Computed values

## Si, doped with 10^19.4 cm⁻³ Ga and 10^19 cm⁻³ C, grown at 1000 °C
VASP (PBEsol) results
decimal logarithm of the hole number density per cubic centimetre: 19.40

## CN|Ge3|H at +1% strain with 6×10¹² electrons per cm²
VASP (PBE, rigid bands) results
electric-field-induced band gap shift: 8 meV
applied gate voltage: -3.03 V
t_CET: 2.24 nm

## SrBe2Si2O7 (Pmn21)
PBEsol results
density: 3.56 g/cm3

## Al-doped Si (1×10¹⁵ cm⁻³) at +0.38% strain
VASP (r2SCAN) results
remark: the next with an even envelope
ΔE to the next level: 28.1 meV

## Ge3Si2Te5 (Cm)
r2SCAN+D4 results
density: 5.58 g/cm3

## Zn4Rh7P6 (Im-3m)
r²SCAN results
mean atomic volume: 13.8 Å^3/atom

## Sn2Sb2O3F12 (R-3c)
HSE06+D3 results
E_form: -2.11 eV atom⁻¹

## AlLa3C (Pm-3m)
r2SCAN+rVV10 results
mean atomic volume: 28.1 Å^3/atom

## Tl3BO3 (P63/m)
HSE06 results
theoretical bandgap energy: 2.07 eV

## orthorhombic chromium monoboride (010) surface
r²SCAN results
WF: 4.10 eV
expt.: CrB (Cmcm): work function 3 eV (thermionic emission)

## IrLaSb (Pnma)
r2SCAN+rVV10 results
E_form: -0.99 eV atom⁻¹

## silver on the hydrogen-passivated, 2-atomic-plane-thick silicon film on the (110) face of GaP
Our DFT code (r2SCAN) results
electron SBH: 0.894 eV

## Cu2MoNbTi2 (Pmma)
r²SCAN results
magnetic moment: 0.00 μB/atom

## PaPO (001) surface (P4/nmm)
r²SCAN results
γ_surf: 0.76 J m⁻²

## BeYGe (P6_3/mmc)
r2SCAN+rVV10 results
density: 5.29 g/cm3
signed distance to the hull of all other phases (positive above): -68 meV/atom
cohesive energy per atom: 4.87 eV atom⁻¹
total DOS at the Fermi energy: 0.39 per eV per atom

## Ca4O5H2 (P-3m1)
evGW0 from r2SCAN results
minimum direct band gap (evGW0): 7.26 eV

## Au Σ5(310) with B
PBE results
grain boundary energy (GBE): -0.051 J m⁻²
interfacial separation energy: 1.51 J m⁻²
weakest-bound solute segregation energy: -0.810 eV
grain boundary excess length: 0.639 Å

## VRuN (P3m1)
r2SCAN+rVV10 results
magnetic moment: 0.00 μB/atom

## YCBr (C2/m)
optB86b-vdW results
density: 4.68 g/cm3
total DOS at the Fermi energy: 0.28 per eV per atom

## half-Heusler ZrPdPb (F-43m)
r2SCAN+rVV10 results
theoretical bandgap energy: 0.44 eV

## PdCdTe (F-43m)
PBE results
density: 8.22 g/cm3
cohesive energy per atom: 2.63 eV atom⁻¹
total DOS at the Fermi energy: 0.29 per eV per atom

## NV⁻ center in diamond under (+2, +2, +2)% strain
ΔSCF r2SCAN with Berry-phase dipoles results
Δμz: 1.89 D

## In2Lu4Se7 (011) surface (Amm2)
r2SCAN+rVV10 results
γ_surf: 0.51 J m⁻²

## Hg2GeO4 (C2/c)
HSE06 results
theoretical lowest direct bandgap: 2.58 eV

## SiH2P2O6 (P-3)
r2SCAN+rVV10 results
magnetic moment: 0.00 μB/atom

## CaSrSeCl2 (P3m1)
G0W0@r2SCAN results
min. Eg^dir (G0W0, r2SCAN start): 5.91 eV
minimum direct gap minus fundamental gap from G0W0 on top of r2SCAN: 0.19 eV

## Cu2PbSiS4 (Cc)
r²SCAN results
magnetic moment: 0.00 μB/atom

## PbSe (Cmcm)
r2SCAN+rVV10 results
density: 8.36 g/cm3
cohesive energy per atom: 3.54 eV atom⁻¹
expt.: PbSe (Fm-3m): density 8.1 g/cm³ (300 K), cohesive energy 523 kJ/mol (heats of formation)

## OsIr3Al4 (I4/mmm)
r²SCAN results
magnetic moment: 0.00 μB/atom

## NbN on nitride planes Al·Al·Al·Al·Al·Al·Al·In·Al·Al·Al·Al·Al on GaN at +0% strain, In in channel plane 3
Our DFT code (PBE) results
remark: planes in order from the GaN
sheet carrier density ns: 17.8 10¹²/cm²
minimum nitride-plane buckling: 0.57 Å
depth of the channel electron gas: 5.88 Å

## SnZnCsF5 (P-1)
r²SCAN results
mean atomic volume: 18.5 Å^3/atom

## IrYI (C2/m)
r2SCAN+rVV10 results
density: 8.01 g/cm3
signed distance to the hull of all other phases (positive above): 548 meV/atom
cohesive energy per atom: 5.12 eV atom⁻¹
total DOS at the Fermi energy: 0.51 per eV per atom